AlMnLa2O6 (space group P4/mmm)
functional: DFT-PBEsol
remark: doubtful
elastic constant C44: 99.17 GPa
Poisson's ratio (Hill average): 0.277
longitudinal speed of sound in a polycrystal: 7.014 km/s
transverse speed of sound in a polycrystal: 3.898 km/s
elastic Debye temperature: 582.5 K

Ga6Se3S2 (space group R-3m)
functional: PET-OMat-S (machine-learned potential)
elastic constant C44: 24.09 GPa
Poisson's ratio (Hill average): 0.287
longitudinal speed of sound in a polycrystal: 3.669 km/s
transverse speed of sound in a polycrystal: 2.006 km/s
elastic Debye temperature: 241.8 K

Pt3Al3Ti2 (space group R-3m)
functional: DFT-r2SCAN
elastic constant C44: 62.54 GPa
Poisson's ratio (Hill average): 0.292
longitudinal speed of sound in a polycrystal: 5.141 km/s
transverse speed of sound in a polycrystal: 2.786 km/s
elastic Debye temperature: 373.3 K

ZnPd5Zr (space group P4/mmm)
functional: MACE-MPA-0 (machine-learned potential)
elastic constant C44: 61.70 GPa
Poisson's ratio (Hill average): 0.339
longitudinal speed of sound in a polycrystal: 4.553 km/s
transverse speed of sound in a polycrystal: 2.248 km/s
elastic Debye temperature: 293.9 K

Rb2Cd2SbBi (space group P4mm)
functional: DFT-PBEsol
elastic constant C44: 7.78 GPa
Poisson's ratio (Hill average): 0.276
longitudinal speed of sound in a polycrystal: 2.463 km/s
transverse speed of sound in a polycrystal: 1.370 km/s
elastic Debye temperature: 140.0 K

Ga2In5N7 (space group R3m)
functional: GFN1-xTB (tight binding)
elastic constant C44: 31.48 GPa
Poisson's ratio (Hill average): 0.318
Vickers hardness (empirical estimate): 5.142 GPa
longitudinal speed of sound in a polycrystal: 4.592 km/s
transverse speed of sound in a polycrystal: 2.374 km/s
elastic Debye temperature: 314.4 K

TcCaF6 (space group P312)
functional: PET-MAD-S 1.6 (machine-learned potential)
elastic constant C44: 30.40 GPa
Poisson's ratio (Hill average): 0.328
longitudinal speed of sound in a polycrystal: 3.812 km/s
transverse speed of sound in a polycrystal: 1.928 km/s
elastic Debye temperature: 263.5 K

Ni5Pd (space group P-62m)
functional: PET-OMat-S (machine-learned potential)
elastic constant C44: 49.20 GPa
Poisson's ratio (Hill average): 0.351
longitudinal speed of sound in a polycrystal: 5.410 km/s
transverse speed of sound in a polycrystal: 2.594 km/s
elastic Debye temperature: 383.1 K

Ni3Ru4 (space group I4/mmm)
functional: PET-OMat-S (machine-learned potential)
elastic constant C44: 168.1 GPa
Poisson's ratio (Hill average): 0.282
longitudinal speed of sound in a polycrystal: 6.099 km/s
transverse speed of sound in a polycrystal: 3.363 km/s
elastic Debye temperature: 479.3 K

PoCl2 (space group P4/mmm), started as Pmmm
functional: DFT-PBEsol
elastic constant C44: -5.32 GPa
energy relative to the P4/mmm structure: 0.97 meV/atom

Au5La (space group P6/mmm)
functional: PET-OMat-S (machine-learned potential)
elastic constant C44: 12.74 GPa
Poisson's ratio (Hill average): 0.410
longitudinal speed of sound in a polycrystal: 3.027 km/s
transverse speed of sound in a polycrystal: 1.183 km/s
elastic Debye temperature: 143.6 K

ZnHg5S2Te4 (space group P3m1)
functional: DFT-PBEsol
elastic constant C44: 13.10 GPa
Poisson's ratio (Hill average): 0.354
longitudinal speed of sound in a polycrystal: 2.986 km/s
transverse speed of sound in a polycrystal: 1.420 km/s
elastic Debye temperature: 152.6 K